DFT results

With MVS, we obtain for the (1 1 0) surface plane of ZnRhSb (F-43m) (12.8 Å thin film) a work function φ of 4.6 eV.
Calculations on Ge-site Si (next to 3 Cu and 6 Sc) in CuScGe (P31m) (on 1 of 9 sublattice sites) with r2SCAN+SOC yield a density of states N(E) averaged over approximately EF ± 0.4 eV of 0.191 states/eV per atom.
With rVV10, we obtain for a neutral S self-interstitial in Pt4S5Te3 (Pm) (24-atom host supercell) a density of states N(E) averaged over approximately EF ± 0.4 eV of 0.248 states/eV per atom.
Calculations on a neutral Si vacancy (site 1 of 3) in Pt3TiCa2Si4 (P-4m2) (40-atom simulation cell, with respect to the elemental phases) with LDA (remark: doubtful: it includes the strain energy of another functional's geometry) yield an E_f of 1.8 eV.
Calculations on the (1 1 0) surface plane of AlGa4Ni5 (P4/mmm) (8.2 Å thin film) with HSE12s yield a calculated electronic band gap of 0.0 eV.
Calculations on In-site Re in corundum-type In2S3 (on 1 of 12 sublattice sites) with PBEsol yield a substitutional energy of 1.4 eV.
With SG4, we obtain for Mg3BeS4 (I-42m) a hole effective mass mh* harmonically averaged over directions of 0.624 m0.
With PET-OMat-S (machine-learned potential), we obtain for Ru substituting for Ge in Sc5Ge3 (P63/mcm) (1 in 12) a substitutional energy of 1.4 eV.
With PBEsol, we obtain for a film with its surfaces parallel to the (100) planes of Al2NbTa2 (~14 Å thick, indexed on the ordered crystal's axes, outermost Al replaced by Ga) a density of states N(E) averaged over approximately EF ± 0.2 eV of 0.627 states/eV per atom.
With SOGGA, we obtain for Ag substituting for Pd in PdF4 (I41md) (1 in 8) a net spin magnetisation per cell of 1 μB and a largest on-site spin moment of 0.261 μB.
Calculations on a neutral Bi vacancy in BiSn2Ga2 (I4/mmm) (25-atom host supercell) with mBEEF yield a density of states N(E) averaged over approximately EF ± 0.4 eV of 0.488 states/eV per atom.
With HSE06, we obtain for pyrite-type PtO2 a calculated smallest direct gap of 1.541 eV.